DFT results

Crystal & Space group & Case & Method & Remark & Result \\
\hline
Y2Sc4Ge3O2 & I4/mmm & neutral Ge vacancy (8-fold site), 33-atom cell & PBEsol & - & electronic DOS in a window of about ±0.4 eV centered on the Fermi energy 0.629 states/eV per atom \\
AuV$_5$ & Cmmm, no. 65 & neutral vanadium antisite on the gold site, 24-atom cell & r2SCAN+D3(BJ)-ATM & - & electronic DOS in a window of about ±0.4 eV centered on the Fermi energy 1.009 states/eV per atom \\
Sc3SbSe2 & C2/c & Te substituting for Se (site 1 of 2), 1 in 12 & r2SCAN+SOC & - & electronic DOS in a window of about ±0.4 eV centered on the Fermi energy 0.553 states/eV per atom \\
Zn$_2$Pt$_4$MgGe & P4/mmm, no. 123 & - & SCAN & - & electronic DOS in a window of about ±0.4 eV centered on the Fermi energy 0.254 states/eV per atom \\
In$_2$Pt$_8$P & Cmmm, no. 65 & tin-for-indium substitution ($\mathrm{Sn_{In}}$), 1 in 6 & r2SCAN+D3(BJ)-ATM & - & electronic DOS in a window of about ±0.4 eV centered on the Fermi energy 0.385 states/eV per atom \\
Zn$_6$VTi & P$\bar{6}$m2, no. 187 & - & PBEsol & - & electronic DOS in a window of about ±0.4 eV centered on the Fermi energy 0.606 states/eV per atom \\
Sc$_4$C$_2$Bi & R$\bar{3}$m, no. 166 & lead-for-bismuth substitution ($\mathrm{Pb_{Bi}}$), 1 in 4 & r2SCAN+SOC & - & electronic DOS in a window of about ±0.4 eV centered on the Fermi energy 0.547 states/eV per atom \\
marcasite-type ruthenium dinitride & - & cadmium-for-ruthenium substitution ($\mathrm{Cd_{Ru}}$), 1 in 8 & HSE12 & - & electronic DOS in a window of about ±0.4 eV centered on the Fermi energy 0.124 states/eV per atom \\
Au$_9$MnMg$_2$ & P4/mmm, no. 123 & neutral gold vacancy ($\mathrm{V_{Au}}$) (site 4 of 4), 24-atom cell & BEEF-vdW & - & electronic DOS in a window of about ±0.4 eV centered on the Fermi energy 0.353 states/eV per atom; spin polarisation near the Fermi level -19.47 %; total spin magnetic moment of the cell 8.995 μ_B; largest local magnetic moment (spin contribution) 4.141 μ_B \\
L12 Rh$_3$Ti & - & rhenium-for-titanium substitution ($\mathrm{Re_{Ti}}$), 25% Re & mTASK & - & electronic DOS in a window of about ±0.4 eV centered on the Fermi energy 0.560 states/eV per atom \\
Mo$_4$V$_3$Ta & Pmmm, no. 47 & - & HSE06 & - & electronic DOS in a window of about ±0.4 eV centered on the Fermi energy 0.673 states/eV per atom \\
InRhLa$_4$ & C2/c, no. 15 & aluminum-for-indium substitution ($\mathrm{Al_{In}}$), 1 in 4 & HSE06 & - & electronic DOS in a window of about ±0.4 eV centered on the Fermi energy 0.792 states/eV per atom \\
Zr6AuAg & I4/mmm & neutral Au vacancy, 32-atom cell & PBEsol & - & electronic DOS in a window of about ±0.4 eV centered on the Fermi energy 0.871 states/eV per atom \\
CoTi$_3$ & Cmcm, no. 63 & - & r²SCAN & - & electronic DOS in a window of about ±0.4 eV centered on the Fermi energy 1.200 states/eV per atom \\
ZrWMo2S8 & P3m1 & - & rev-vdW-DF2 & - & electronic DOS in a window of about ±0.4 eV centered on the Fermi energy 0.142 states/eV per atom \\
Fe$_2$Ag$_2$Sr$_3$O$_5$S$_2$ & I4/mmm, no. 139 & neutral iron vacancy ($\mathrm{V_{Fe}}$), 28-atom cell & WC & not the ground state & electronic DOS in a window of about ±0.4 eV centered on the Fermi energy 0.272 states/eV per atom; spin polarisation near the Fermi level -18.09 %; total spin magnetic moment of the cell 11.53 μ_B; largest local magnetic moment (spin contribution) 3.380 μ_B \\